| Compound | Symmetry | Theory | Remark | ΔH_mix relative to YScAlN3 (Imm2) and YGaAlN3 (Imm2) [meV per atom] |
|---|---|---|---|---|
| Y2ScGaAl2N6 | C2, no. 5 | GGA-PBEsol | doubtful: the cell and its end members may not have kept one structure | 9.511 |